bare monoclinic ZrO2(-111), N atom (bonded to H, N and C) of intact adsorbed benzotriazole, coverage 0.75 per nm² / r2SCAN ΔSCF on r2SCAN+rVV10 geometries (remark: its lab check passed, but had no case like this) / N 1s core ionization energy (relative to the vacuum level of the surface with no adsorbate, calibrated using one experimental peak) 407.51 eV
polar Pca2_1 ZrO2(001) slab between the (110) faces of two tungsten electrodes shorted together, 8 cation planes thick, bcc W strained to fit the film, abrupt single-domain model, polarization counted from cubic fluorite, with 1/2 O added for each outermost cation at its top interface, polarized toward the top interface, planes counted from the interface that the polarization points away from / r2SCAN+rVV10 (remark: not checked against measurements) / average cation Bader charge in cation layer 7 2.67 e / average cation Bader charge in cation layer 8 2.43 e
initially clean TiN(100) surface with O added to a coverage of 8.4 × 10¹⁴ cm⁻², recoil ejection of TiO4 from the surface, kick along the outward normal to the group TiO4 as a whole with ligands that it shared with its neighbours, which has 1 Ti-N and 4 O-Ti bonds to the surface and whose Ti lies 0.25 Å below the highest atom, 0.71 nm² cell at 0 K, one trajectory after a recoil of 29.64 eV / r2SCAN molecular dynamics / vertical displacement of TiO4 at 114.72 fs 3.50 Å
hydroxylated cubic bixbyite In2O3(111) (3.4 bridging OH/nm²), In atom (in C2H6In; bonded to 2 C, and to 2 O of the surface) of the adsorbed product of the step O-H* + InMe3 → O-InMe2* + CH4, coverage 0.56 per nm² / r2SCAN on r2SCAN+rVV10 geometries (remark: the product may have lower forms) / In Bader charge (ground state) 1.40 e / Bader charge of In with the core hole (hole charge included) 1.80 e / Bader electrons gained by the adsorbate upon core-hole creation (overestimates the charge transfer) 0.24
amorphous oxide with a metal composition of In:Ga:Zn = 3:1:1, Ga atom (bonded to 4 O; to 5 O without the defect; 3.89 Å from the defect) at an O vacancy with one H 2.7 Å away (charge -1; as H on metal; the missing O was bonded to 2 In and 1 Ga; the metals nearest to the vacant site are In at 1.5 Å, Ga at 1.7 Å, In at 2.9 Å, Zn at 3.2 Å and In at 3.3 Å) / r²SCAN (remark: such values missed their lab check; a learned potential made the glass; metals trap two of the electrons, and in HSE06 such forms are almost never as stable as charge +1; includes a lasting rearrangement of the glass) / ⁷¹Ga QCC (C_Q) -27.6 MHz / quadrupolar asymmetry 0.45
dissociative electron capture by gaseous AsH2(NiPr2) to give AsH(NiPr2)⁻ and atomic hydrogen / PBE0-D3(BJ)//ωB97X-D3(BJ) (remark: not checked against measurements) / thermochemical reaction threshold ΔE(0 K) 1.85 eV
tetragonal WSi2 [No. 139], iron diffusing interstitially / optB86b-vdW on r2SCAN geometries (remark: not checked against measurements; may not be converged with the cell's size; a lower path may be missing) / formation energy of the highest transition state for Fe migration, referenced to bulk Fe 5.93 eV
single Cs atom on freestanding 1T-PtSe2 monolayer with two Se vacancies at nearest sites on opposite faces / HSE06+rVV10 on r2SCAN+rVV10 geometries (remark: not checked against measurements) / out-of-plane migration barrier through the layer from the landing site 3.37 eV
unsupported orthorhombic SnO2(001) film (α-PbO2 type, Pbcn, 6 cation layers), indexed on a 4.7 × 5.7 × 5.2 Å cell, 2×1 cell, with 3 HF taken up on each face per 54 Å² cell / one-shot HSE06 on r2SCAN+rVV10 orbitals and geometries (remark: not checked against measurements; sensitive to the arrangement of H) / change in ionization potential relative to the bare film (from the bulk VBM, averaged over both surfaces) 0.67 eV
amorphous InZnO_x (In/Zn = 1/3), In atom (with a share of the trapped electrons; neighbours O at 2.11, 2.22 and 2.27 Å; nearest metal Zn at 2.72 Å; 1.88 Å from the defect) at an O vacancy holding one H (charge -1; as H on metal; the missing O was bonded to 3 In and 1 Zn; nearest metals Zn at 1.8 Å, In at 1.9 Å, Zn at 2.0 Å, In at 2.8 Å and In at 3.7 Å) / r2SCAN ΔSCF (remark: not checked against measurements; a learned potential made the glass; it may ionize in a larger cell; metals trap two of the electrons, and in HSE06 such forms are almost never as stable as charge +1; includes a lasting rearrangement of the glass; without the cell's charged background, about 0.2 eV higher per unit of positive charge) / ΔEB(In 3d) with respect to the pristine-film In average -0.03 eV
[Fe(C6H4O2)(OH)(H2O)2]⁻ dissolved in water, distorted trigonal bipyramidal, quintet, ligand bound by 2 phenolic O; ligand, in any protonation state: catecholate / ωB97M-V/SMD//B3LYP-D4 with no outer waters / Fe partial atomic charge (IAO) 1.36 e / IAO-based charge of coordinated 1,2-benzenediolate -1.71 e / sum of IAO atomic charges over the OH ligand -0.79 e / ⟨q_IAO⟩ of the H₂O ligands 0.07 e / most positive IAO partial charge among the hydrogen atoms 0.429 e / unpaired spin population on the Fe atom 3.74
GaN, (Cd_Ga–B_Ga) defect complex, charge 0, spin 1/2, about C1 symmetry, nucleus: Ga with 4 N at 1.94 to 2.00 Å, 3.28 Å from the atom with the most spin / HSE / ⁶⁹Ga nuclear quadrupole coupling eQV_zz/h 7.28 MHz / η_EFG 0.73 / Voronoi spin population of the atom -0.002 electrons / atomic s spin population ρs (PAW sphere) -0.001 electrons / p contribution to the site's PAW-sphere spin magnetisation -0.001 electrons